## gaseous [ZnBr2]2, name: zinc dibromide dimer
binary-encounter-Bethe (BEB) theory on G0W0 levels//ωB97X-D3(BJ) results
remark: not checked against measurements
total cross section for ionization by electron impact at 100 eV: 20.5 Å²
total cross section for ionization by electron impact at 200 eV: 16.4 Å²
total cross section for ionization by electron impact at 500 eV: 10.1 Å²
total cross section for ionization by electron impact at 1000 eV: 6.30 Å²

## gaseous CH2=C=CH2, name: allene
binary-encounter-Bethe (BEB) theory on G0W0 levels//ωB97X-D3(BJ) results
remark: not checked against measurements
total cross section for ionization by electron impact at 100 eV: 7.25 Å²
total cross section for ionization by electron impact at 200 eV: 5.68 Å²
total cross section for ionization by electron impact at 500 eV: 3.30 Å²
total cross section for ionization by electron impact at 1000 eV: 1.99 Å²

## gaseous InCl3(OMe2), name: trichloro(dimethyl ether)indium
binary-encounter-Bethe (BEB) theory on G0W0 levels//ωB97X-D3(BJ) results
remark: not checked against measurements
total cross section for ionization by electron impact at 100 eV: 21.0 Å²
total cross section for ionization by electron impact at 200 eV: 16.8 Å²
total cross section for ionization by electron impact at 500 eV: 10.0 Å²
total cross section for ionization by electron impact at 1000 eV: 6.12 Å²

## gaseous YCl2(OtBu), name: (tert-butoxo)dichloroyttrium
binary-encounter-Bethe (BEB) theory on Hartree-Fock orbitals with an ωB97M-V threshold results
remark: not checked against measurements
total cross section for ionization by electron impact at 100 eV: 21.2 Å²
total cross section for ionization by electron impact at 200 eV: 16.9 Å²
total cross section for ionization by electron impact at 500 eV: 9.91 Å²
total cross section for ionization by electron impact at 1000 eV: 6.01 Å²